DFT results

spinel CuCo2S4
functional: LDA
density of states within about 0.4 eV of the Fermi energy: 0.467 states/eV per atom

Pb4S2SeTe (C2/m, No. 12)
functional: GGA-PBEsol
ΘD (elastic): 208.2 K

SnGeO4 (Cmmm, No. 65)
functional: LDA
bulk elastic modulus: 218 GPa

Ti2HfCN2 (P3m1), neutral Hf vacancy, 24-atom cell
functional: GGA-PBEsol
density of states within about 0.4 eV of the Fermi energy: 0.263 states/eV per atom

In3GaS4, sheet
functional: HSE
remark: doubtful
E_vac − E_CBM: 4.07 eV

GeSb2S2Te2 (R3m, No. 160)
functional: r²SCAN+rVV10
hole effective mass (harmonic mean over directions): 0.374 m_e

GaAl3As4 (P-3m1, No. 164), (11-20) surface plane, 7.5 Å film
functional: GGA-PBE
work function Φ: 5.24 eV

SiH (P-3m1, No. 164)
functional: r²SCAN
theoretical energy gap: 2.26 eV

Ti2CN (Pmmn, No. 59), (001) surface plane, 12.0 Å film
functional: GGA-PBEsol
surface energy γ: 4.00 J/m2

bcc K, (111) surface plane, 21.2 Å film
functional: GGA-PBE
surface energy γ: 0.14 J/m2
measured: K (bcc, Im-3m): mean surface energy = 0.149 J/m²

filled skutterudite LaFe4P12, neutral V_P, 34-atom cell
functional: r²SCAN
density of states within about 0.4 eV of the Fermi energy: 0.183 states/eV per atom

RuAl, (110) film, about 12 Å thick, with Zr for the outermost Al
functional: rev-vdW-DF2
density of states within about 0.2 eV of the Fermi energy: 0.824 states/eV per atom

In, (001) film, about 12 Å thick, with Fe for the outermost In
functional: GGA-PBE
net spin moment: 0.86 μ_B/atom

Sr2GaSbO6 (I4/m, No. 87), (100) surface plane, 5.5 Å film
functional: MACE-MPA-0+D3(BJ) (machine-learned potential)
surface energy γ: 1.24 J/m2

Ga3Al2As5 (R3m)
functional: PET-OMAD-S (machine-learned potential)
average volume per atom: 22.8 Å^3/atom

Nb4V2C3 (C2/m), (110) surface, 9.0 Å film
functional: r²SCAN
density of states within about 0.2 eV of the Fermi energy: 0.642 states/eV per atom